Calculated properties

compound	system	theory	remark	result
adsorbate-free Mo(110)	surface Mo atom (bonded to H and 10 Mo; level with the adsorbate-free surface's top heavy atom; one of 2 alike) beside reacted HexSH (split into C6H13S (on Mo) and H (on Mo)), adsorbate coverage of 0.89 per nm²	r2SCAN ΔSCF on r2SCAN+rVV10 geometries	its lab check passed, but had no case like this; other products may be lower	core-level Mo 3d5/2 binding energy (from the Fermi level, calibrated to one measured line) 227.74 eV; core-level Mo 3d5/2 binding-energy shift (relative to the substrate's own line) -0.16 eV; initial-state part of the Mo 3d5/2 shift (relative to the substrate's own line) -0.02 eV; final-state (screening) part of the Mo 3d5/2 shift (relative to the substrate's own line) -0.14 eV
(101) surface of α-cristobalite SiO₂ with a single-silanol density of 4.9 nm⁻²	Mo atom (in Cl3HMoS; bonded to 3 Cl and S, and to O of the surface) of the adsorbed product of the step O-MoCl4* + H2S → O-MoCl3(SH)* + HCl (earlier: MoCl5 binds at O-H and loses Cl as HCl), adsorbate coverage of 0.61 per nm²	r2SCAN ΔSCF on r2SCAN+rVV10 geometries	its lab check passed, but had no case like this; its calibration, in a metal, may not carry over; the product may have lower forms; less sure, as electrons probably drifted into a level that the hole pulls down; about the mean of a spin-split line; functionals disagree widely; less sure for a transition metal in a compound	core-level Mo 3d5/2 binding energy (from the vacuum level of the adsorbate-free surface, calibrated to one measured line) 238.17 eV
hydroxylated α-Al2O3(0001), with 15.3 bridging OH per nm²	Mo atom (in C10H24MoN3; bonded to 3 N, and to O of the surface) of the adsorbed product of the step O-H* + Mo(NtBu)2(NMe2)2 → O-Mo(NtBu)2(NMe2)* + HNMe2, coverage 0.73 per nm²	HSE06 ΔSCF on r2SCAN+rVV10 geometries	its lab check passed, but had no case like this; its calibration, in a metal, may not carry over; the product may have lower forms; less sure for a transition metal in a compound	core-level Mo 3d5/2 binding energy (from the vacuum level of the adsorbate-free surface, calibrated to one measured line) 235.63 eV
(2×2) phase of fcc-site O on Ir(111) at 1/4 ML coverage	Mo atom (in C5MoO5; bonded to 3 C and 2 O, and to 3 Ir of the surface) of reacted Mo(CO)6 (split into C5MoO5 (on Ir and O) and CO (on Ir)), adsorbate coverage of 0.98 per nm²	PBEsol ΔSCF on r2SCAN+rVV10 geometries	its lab check passed, but had no case like this; its calibration, in a metal, may not carry over; other products may be lower; less sure for a transition metal in a compound	core-level Mo 3d5/2 binding energy (from the Fermi level, calibrated to one measured line) 228.21 eV
bare bixbyite In2O3(111)	Mo atom (in ClMoO2; bonded to 2 O and Cl, and to O of the surface) of the adsorbed product of the step MoO2Cl2 → MoO2Cl* + Cl*, coverage 0.56 per nm²	r2SCAN ΔSCF on r2SCAN+rVV10 geometries	its lab check passed, but had no case like this; its calibration, in a metal, may not carry over; the product may have lower forms; less sure, as electrons probably drifted into a level that the hole pulls down; functionals disagree widely; less sure for a transition metal in a compound	core-level Mo 3d5/2 binding energy (from the vacuum level of the adsorbate-free surface, calibrated to one measured line) 237.78 eV
clean (110)-oriented NiAl surface	Mo atom (bonded to O and 4 Cl, and to Ni of the surface) of intact adsorbed MoOCl4, adsorbate coverage of 1.08 per nm²	RPBE ΔSCF on r2SCAN+rVV10 geometries	its lab check passed, but had no case like this; may be in another magnetic state; its calibration, in a metal, may not carry over; at best metastable, as a reacted form is lower; less sure for a transition metal in a compound	core-level Mo 3d5/2 binding energy (from the Fermi level, calibrated to one measured line) 228.89 eV
hydroxylated wurtzite ZnO(0001) (5.6 bridging OH/nm²)	Mo atom (in ClMoO2; bonded to 2 O and Cl, and to 2 O of the surface) of the adsorbed product of the step O-H* + MoO2Cl2 → O-MoO2Cl* + HCl, adsorbate coverage of 0.92 per nm²	HSE06 ΔSCF on r2SCAN+rVV10 geometries	its lab check passed, but had no case like this; the slab has an unscreened polarization field; the slab's own field lowers the top's lines by roughly 0.2 eV against the substrate's; its calibration, in a metal, may not carry over; the product may have lower forms; less sure, as electrons probably drifted into a level that the hole pulls down; functionals disagree widely; less sure for a transition metal in a compound	core-level Mo 3d5/2 binding energy (from the vacuum level of the adsorbate-free surface, calibrated to one measured line) 236.11 eV
(111)-oriented CoSi₂ with a bare surface ending in the atomic planes Si, Co, Si	Mo atom (in Cl3Mo; bonded to 3 Cl, and to 4 Si and 3 Co of the surface) of reacted MoCl5 (split into Cl3Mo (on Co and Si), Cl (on Co and Si) and Cl (on Si)), adsorbate coverage of 0.91 per nm²	PBEsol ΔSCF on r2SCAN+rVV10 geometries	its lab check passed, but had no case like this; its calibration, in a metal, may not carry over; other products may be lower; less sure for a transition metal in a compound	core-level Mo 3d5/2 binding energy (from the Fermi level, calibrated to one measured line) 227.49 eV